{"compound": "elementary step CCHCHCCC* + * → CCHCHCC* + C* on Ru(10-11)", "method": "r2SCAN+rVV10//rev-vdW-DF2", "remark": "not checked against measurements", "reaction energy (each species adsorbed separately) [eV]": -0.35}
{"compound": "indium monoantimonide", "space_group": "F-43m, cubic", "system": "S_Sb at the ISF on the (111) plane, charge state +1", "method": "r2SCAN (VASP)", "remark": "not checked against measurements; the reference site may not be converged; uncertain by about 0.005 eV from the potential step across the fault", "segregation energy (on the site nearest the fault plane, negative if bound, from the side of the polar fault on which the guest's energy is lower) [eV]": -0.016}
{"compound": "magnesium-doped Hf0.5Zr0.5O2 in the polar Pca2_1 phase, Mg on 3.12% of cation sites with compensating V_O on 1.56% of O sites", "system": "Zr16Hf15MgO63 SQS supercell, one configuration, matched to the polar phase's (001) plane at -1% biaxial strain, own lowest-energy orientation", "method": "HSE06 on r2SCAN+rVV10 geometries", "remark": "not checked against measurements", "calculated band gap (counting any defect levels) [eV]": 5.28}
{"compound": "monoclinic (P21/c) Hf0.5Zr0.5O2 with Cr on 6.25% of the cation sites and compensating vacancies on 1.56% of the O sites", "system": "stress-free, one quasi-random Hf15Zr15Cr2O63 cell", "method": "r2SCAN+rVV10", "effective coordination number of Cr": 5.3, "mean bond length of Cr [Å]": 1.998, "effective coordination number of Hf": 6.7, "mean bond length of Hf [Å]": 2.124, "effective coordination number of Zr": 6.6, "mean bond length of Zr [Å]": 2.132}
{"compound": "a shorted capacitor of tetragonal (P4mm) KNbO3 (001) between Rh-ended RhAl(001) electrodes", "system": "17 cation planes thick, ending in KO, CsCl-type RhAl strained to fit the film, abrupt single-domain model", "method": "TASK on r2SCAN+rVV10 geometries", "remark": "the same calculation in HSE06 missed its lab check; the electrode is strained by up to 5.6%; carriers spilled into the film in r2SCAN+rVV10, so barriers and fields reflect a pinned band edge, not the interface", "electron barrier (interface that the polarization points away from) [eV]": 1.11, "electron barrier (interface that the polarization points toward) [eV]": 0.10, "hole barrier (interface that the polarization points away from) [eV]": 1.33, "hole barrier (interface that the polarization points toward) [eV]": 2.34}
{"compound": "amorphous In-Ga-Zn oxide (In:Ga:Zn = 3:1:2)", "system": "In atom (bonded to 6 O; 3.63 Å from the defect) at an O vacancy (charge 0; the missing O was bonded to 3 In; nearest metals In at 1.3 Å, In at 1.9 Å, In at 2.6 Å, In at 3.6 Å and Zn at 3.8 Å)", "method": "r2SCAN meta-GGA", "remark": "not checked against measurements; a learned potential made the glass; with the core hole its sign may differ", "initial-state In 1s binding-energy shift (relative to its element's mean in the defect-free film) [eV]": -0.04, "initial-state In 1s binding-energy shift (relative to the same atom without the defect) [eV]": -0.01}
{"compound": "bare (110) face of RuAl", "system": "surface Ru atom (bonded to 6 Al and 4 Ru, and to O of the adsorbate; 0.1 Å above the adsorbate-free surface's top heavy atom; one of 2 alike) beside reacted N2O (split into N2 (on Ru) and O (on Al and Ru)), adsorbed at a surface density of 1.00 × 10¹⁴ per cm²", "method": "r2SCAN on r2SCAN+rVV10 geometries", "remark": "other products may be lower", "Bader charge of Ru (ground state) [e]": -1.15, "Bader charge of Ru (with the core hole, counting its charge) [e]": -1.10}
{"compound": "gaseous Ir(iPr-amd)⁺", "system": "doublet, cation of: (N,N'-diisopropylacetamidinato)iridium", "method": "ωB97X-D3(BJ)", "Hirshfeld charge on the Ir atom [e]": 0.40, "Hirshfeld charge on the N,N'-diisopropylacetamidinato ligand [e]": 0.60, "Hirshfeld spin population on the Ir atom": 0.73, "Hirshfeld spin population on the N,N'-diisopropylacetamidinato ligand": 0.27}